Within HSE06, vacancy–substitutional complex V_Te–Hf_Mo in a freestanding 2H-MoTe2 sheet (remark: the spin is unsure; may be a broken-symmetry spin state; such sites, shapes and spins missed their lab check) is found to have a total magnetic moment (spin only) in charge state 0 of 0.0 μB.

polar orthorhombic (Pca21) HfO2 with La on 6.25% of the cation sites, Y on 6.25% of the cation sites and compensating vacancies on 3.12% of the O sites (stress-free, one quasi-random Hf28La2Y2O62 cell, single domain, axis 1 the long one and 3 along the polarization as counted from fluorite) was studied in LDA (remark: not checked against measurements), where its piezoelectric tensor element e33 equals -0.92 C/m², its piezoelectric tensor element e31 equals 0.45 C/m², its piezoelectric tensor element e32 equals -1.01 C/m², its piezoelectric tensor element e15 equals 0.15 C/m² and its piezoelectric tensor element e24 equals 1.00 C/m².